Computed values

1. α-quartz SiO$_2$, $\mathrm{V_{O}}$–$\mathrm{C_{Si}}$ center, total magnetic moment 0 μB for q = 0 and 1 μB for q = -1, metastable configuration at q = -1: r²SCAN (remark: one vibration describes it poorly; such values missed their lab check) HR factor, q = 0, starting at the q = -1 geometry 83, effective phonon energy ħΩ in charge state 0, along the 0/-1 configuration coordinate 22 meV, effective phonon energy ħΩ in charge state -1, along the 0/-1 configuration coordinate 18 meV, spectral width of the emission at T = 0 K (h⁺ capture, initial q = -1) 0.55 eV
2. monoclinic ZrO$_2$, $\mathrm{N_{O}}$, at the O site with 3 Zr neighbors (average distance 2.09 Å), spin moment 0 μB in the +3 charge state and 1 μB in the +2 charge state, with the +2 charge state in a metastable structure: HISS (remark: one charge is never the lowest (negative U); the spin is unsure; a lower electronic state was found; one vibration describes it poorly; from an extrapolated curve; such values missed their lab check) HR factor, q = +2, starting at the q = +3 geometry 130